Calculated properties

Compound  Case  Theory  Remark  Segregation energy E_seg relative to the centre of the film (negative if favourable) [eV per La]
slab model of the tetragonal Hf0.5Zr0.5O2 (101) surface (P42/nmc, free-standing, 6 cation layers)  indexed on a 3.6 × 3.6 × 5.2 Å cell, Hf and Zr in alternate planes, bare, doped with 1 La for Hf and 1 F for O per 45 Å² cell, dopants in the outermost cation layer  r²SCAN+rVV10  this method missed its lab check; the doped film is only metastable; the doped film is only metastable with the dopants in the middle  -2.124